Calculated properties

We ran r2SCAN+D3 on As2Te2S [R-3m] (orbitals: As S Te) and found that its calculated excess of a free layer's least direct gap over its band gap is 0.07 eV, its depth of a free layer's highest filled level below the vacuum's is 5.03 eV, its step in the vacuum level across a free layer is 0.00 eV, its calculated excess of a free layer's band gap over the crystal's is 0.33 eV and its net moment of a free layer is 0 μB per nm².